ωB97M-V/SMD//B3LYP-D4 gives the first transition state in the aqueous oxidation of the Si-Si bond of Si(OH)3-SiH2CH3 (a cluster model of carbon-doped silicon) by HO2⁻ (3 further explicit waters, etchant at 1 mol/L, multistep oxidation; at this point: Si-O forms) a Wiberg bond index (WBI) for the Si-Si bond to the departing group of 0.88, an IAO-derived charge of the silicon center of 1.49 e, an IAO charge on the leaving Si of 0.53 e and a Wiberg index for the partially formed Si-O bond of 0.23.
ωB97M-V/SMD//B3LYP-D4 predicts that the first transition state in the aqueous cleavage of the Si-Si bond of SiH3-SiH3 (a cluster model of silicon) by OH⁻ (2 further explicit waters, etchant at 1 mol/L, associative path; at this point: Si-O forms) has a Wiberg bond index (WBI) for the Si-Si bond to the departing group of 1, an IAO-derived charge of the silicon center of 0.44 e, an IAO charge on the leaving Si of 0.38 e and a Wiberg index for the partially formed Si-O bond of 0.14.
ωB97M-V/SMD//B3LYP-D4 gives the first intermediate in the aqueous cleavage of the Si-Si bond of SiH2(NH2)-SiH3 (a cluster model of silicon-rich nitride) by F⁻ (3 further explicit waters, etchant at 1 mol/L, associative path; at this point: adduct) a Wiberg bond index (WBI) for the Si-Si bond to the departing group of 0.95, an IAO-derived charge of the silicon center of 0.86 e, an IAO charge on the leaving Si of 0.30 e and a WBI of the newly formed Si–F bond of 0.26.
ωB97M-V/SMD//B3LYP-D4 gives the second transition state in the aqueous oxidation of the Si-Si bond of Si(OH)3-SiH2SiH3 (a cluster model of silicon) by HO2⁻ (3 further explicit waters, etchant at 1 mol/L, multistep oxidation; at this point: Si-O forms, Si-Si breaks, O-O breaks and H transfer) a Wiberg bond index (WBI) for the Si-Si bond to the departing group of 0.64, an IAO-derived charge of the silicon center of 1.62 e and an IAO charge on the leaving Si of 0.13 e.
ωB97M-V/SMD//B3LYP-D4 predicts that the third transition state in the aqueous oxidation of the Si-Si bond of Si(SiH3)F2-SiH3 (a cluster model of silicon) by HO2⁻ (no further explicit waters, etchant at 1 mol/L, multistep oxidation; at this point: Si-O forms, Si-Si breaks and O-O breaks) has a Wiberg bond index (WBI) for the Si-Si bond to the departing group of 0.66, an IAO-derived charge of the silicon center of 1.04 e, an IAO charge on the leaving Si of 0.66 e and a Wiberg index for the partially formed Si-O bond of 0.14.
ωB97M-V/SMD//B3LYP-D4 predicts that the second transition state in the aqueous oxidation of the Si-Si bond of SiH-Si under the dimer of a nine-atom cage cut from Si(100) and capped with H (a cluster model of silicon) by peracetic acid (3 further explicit waters, etchant at 1 mol/L, multistep oxidation; at this point: Si-O forms, Si-Si breaks and O-O breaks) has a Wiberg bond index (WBI) for the Si-Si bond to the departing group of 0.76, an IAO-derived charge of the silicon center of 0.01 e, an IAO charge on the leaving Si of 0.57 e and a Wiberg index for the partially formed Si-O bond of 0.14.
ωB97M-V/SMD//B3LYP-D4 predicts that the first transition state in the aqueous oxidation of the Si-Si bond of Si(OH)F-Si on an edge of a ten-atom cage cut from silicon and capped with H, as on a (100) face (a cluster model of silicon) by H2O2 with HCl (3 further explicit waters, etchant at 1 mol/L, its parts already together, multistep oxidation; at this point: Si-O forms and 2 H transfers) has a Wiberg bond index (WBI) for the Si-Si bond to the departing group of 0.90, an IAO-derived charge of the silicon center of 1.14 e, an IAO charge on the leaving Si of -0.02 e and a Wiberg index for the partially formed Si-O bond of 0.40.
ωB97M-V/SMD//B3LYP-D4 gives the fourth intermediate in the aqueous cleavage of the Si-Si bond of SiF3-SiH3 (a cluster model of silicon) by NH2O⁻ (3 further explicit waters, etchant at 1 mol/L, associative path; at this point: adduct) a Wiberg bond index (WBI) for the Si-Si bond to the departing group of 0.78, an IAO-derived charge of the silicon center of 1.65 e and an IAO charge on the leaving Si of 0.17 e.